Simulation summary

With GGA-PBE, we obtain for FeCo₂Ni₂ (I4/mmm) a volume of 11.1 A^3/atom.
With r²SCAN, we obtain for a neutral S-on-Ge antisite (next to 2 S and 4 Se) in a sheet of Ge₂TeSSe₂ (36-atom host supercell) a density of states within about 0.4 eV of the Fermi energy of 0.271 states/eV per atom.
Calculations on a neutral Se-on-As antisite (6-fold site) in a sheet of As₂Se₃ (30-atom host supercell) with GGA-PBE yield a work function of 4.32 eV.
Calculations on the (001) surface of Si (slab thickness 14.9 Å, H-passivated) with GGA-PBEsol yield an ionization energy of 4.87 eV.